Computed values

## BaSr2Zr3O9 [#123]
HSE06 hybrid DFT results
crystal density: 5.633 g/cm^3
average distance from each atom to its closest neighbor: 2.241 Å
length of lattice vector a: 4.155 Å
unit cell dimension c: 12.47 Å
mean distance d_avg of the 6 nearest atoms from the Zr site: 2.078 Å

## HfTi3Ge2 [#42]
r2SCAN meta-GGA results
crystal density: 7.628 g/cm^3
average distance from each atom to its closest neighbor: 2.655 Å
length of lattice vector a: 5.127 Å
cell parameter along the b axis: 9.001 Å
unit cell dimension c: 8.818 Å
mean interatomic distance between hafnium and its 15 nearest neighbouring atoms: 3.077 Å

## manganese hexafluorozirconate (MnZrF6) [#148]
r2SCAN meta-GGA results
crystal density: 3.116 g/cm^3
average distance from each atom to its closest neighbor: 2.025 Å
length of lattice vector a: 5.806 Å
unit cell dimension c: 14.25 Å
mean distance d_avg of the 6 nearest atoms from the Zr site: 2.015 Å
measured: density = 3.18 g/cm³ (hexagonal, LiSbF6 type, X-ray density), a = 5.77, c = 14.14 Å (hexagonal, LiSbF6 type, X-ray powder diffraction)

## Mg2Cd2Zn2Se5S [#5]
r2SCAN meta-GGA results
crystal density: 4.556 g/cm^3
average distance from each atom to its closest neighbor: 2.492 Å
length of lattice vector a: 5.852 Å
cell parameter along the b axis: 17.70 Å
unit cell dimension c: 5.851 Å
angle β between the conventional lattice vectors a and c: 90.10 degrees

## In3AlSbPAs2 [Cm]
r2SCAN meta-GGA results
crystal density: 5.035 g/cm^3
average distance from each atom to its closest neighbor: 2.551 Å
length of lattice vector a: 14.19 Å
cell parameter along the b axis: 4.283 Å
unit cell dimension c: 7.425 Å
angle β between the conventional lattice vectors a and c: 99.81 degrees

## Cs2ZnSiTe4 [#121]
HSE06 hybrid DFT results
crystal density: 4.766 g/cm^3
average distance from each atom to its closest neighbor: 2.823 Å
length of lattice vector a: 9.192 Å
unit cell dimension c: 7.172 Å
mean distance d_avg of the 4 nearest atoms from the Si site: 2.536 Å

## Ni10SiGe [#2]
DFT (PBEsol) results
crystal density: 9.021 g/cm^3
average distance from each atom to its closest neighbor: 2.427 Å
length of lattice vector a: 4.220 Å
cell parameter along the b axis: 5.541 Å
unit cell dimension c: 6.040 Å
mean interatomic distance between silicon and its 12 nearest neighbouring atoms: 2.450 Å

## GdHBr2 [#194]
rVV10 results
crystal density: 5.757 g/cm^3
average distance from each atom to its closest neighbor: 2.615 Å
length of lattice vector a: 3.902 Å
unit cell dimension c: 13.91 Å
mean distance d_avg of the 3 nearest atoms from the Gd site: 2.253 Å

## BeSe2 [#205]
r2SCAN meta-GGA results
crystal density: 5.302 g/cm^3
average distance from each atom to its closest neighbor: 2.402 Å
length of lattice vector a: 5.936 Å
mean radius of the first coordination shell around the selenium site: 2.363 Å

## Pb2SnCdSe4 [#6]
r2SCAN meta-GGA results
crystal density: 6.260 g/cm^3
average distance from each atom to its closest neighbor: 2.729 Å
length of lattice vector a: 7.401 Å
cell parameter along the b axis: 4.043 Å
unit cell dimension c: 8.916 Å
angle β between the conventional lattice vectors a and c: 107.1 degrees

## Fr5HCl4 [#87]
r2SCAN meta-GGA results
crystal density: 4.747 g/cm^3
average distance from each atom to its closest neighbor: 3.438 Å
length of lattice vector a: 11.14 Å
unit cell dimension c: 7.091 Å
mean distance d_avg of the 6 nearest atoms from the Cl site: 3.560 Å

## Sc2Ga3N5 [#44]
r2SCAN meta-GGA results
crystal density: 4.887 g/cm^3
average distance from each atom to its closest neighbor: 1.980 Å
length of lattice vector a: 3.282 Å
cell parameter along the b axis: 16.70 Å
unit cell dimension c: 4.576 Å
mean distance d_avg of the 4 nearest atoms from the Ga site: 1.969 Å

## K6OTe2 [#225]
r2SCAN meta-GGA results
crystal density: 2.761 g/cm^3
average distance from each atom to its closest neighbor: 2.778 Å
length of lattice vector a: 10.68 Å
average K nearest-neighbor distance: 2.492 Å

## RhPt2Sn [#123]
r2SCAN meta-GGA results
crystal density: 16.03 g/cm^3
average distance from each atom to its closest neighbor: 2.793 Å
length of lattice vector a: 3.950 Å
unit cell dimension c: 4.061 Å
mean distance d_avg of the 12 nearest atoms from the Pt site: 2.820 Å

## CGe2Si5 [#121]
HSE06 hybrid DFT results
crystal density: 3.508 g/cm^3
average distance from each atom to its closest neighbor: 2.107 Å
length of lattice vector a: 5.216 Å
unit cell dimension c: 10.36 Å
mean distance d_avg of the 4 nearest atoms from the C site: 1.948 Å

## HfPd2Mg [#194]
r2SCAN meta-GGA results
crystal density: 9.809 g/cm^3
average distance from each atom to its closest neighbor: 2.691 Å
length of lattice vector a: 4.361 Å
unit cell dimension c: 8.544 Å
mean distance d_avg of the 6 nearest atoms from the Mg site: 2.633 Å